Calculated properties

Compound; Symmetry; Functional; Result; experiment
RuAl2; I4/mmm; DFT-PBEsol; "ρ_calc 6.27 g/cm³; D(EF) 0.08 per eV per atom"; RuAl2 (Fddd): density 6.206 g/cm³ (X-ray)
monoclinic Sm3Fe4ThO12; Pm; hybrid DFT (HSE06); "ρ_calc 7.80 g/cm³; ΔE vs. competing phases 150 meV per atom"; -
IrZnGe; P4/nmm; DFT (r2SCAN); "ρ_calc 11.46 g/cm³; D(EF) 0.30 per eV per atom"; -
KBeAs; P63/mmc; DFT-PBE; "ρ_calc 2.95 g/cm³; ΔE vs. competing phases -74 meV per atom; crystal binding energy relative to isolated atoms 2.92 eV/atom"; -